Computed values

Q: What does r2SCAN+rVV10 give for AlNaS2 (space group I4/mcm)?
A: The energy of formation is -1.39 eV per atom.

Task: estimate the r²SCAN result for CoCuO4Sr2 (space group P42/mcm).
Answer: energy of formation -1.97 eV per atom

Q: What does r²SCAN give for As6LaMg7Rb (space group R3)?
A: The density is 3.83 g/cm³, the energy above competing phases is 47 meV/atom and the cohesive energy is 3.16 eV/atom.

Q: What does r²SCAN give for BaK2O2 (space group I-42d)?
A: The density is 3.37 g/cm³ and the cohesive energy is 3.62 eV/atom.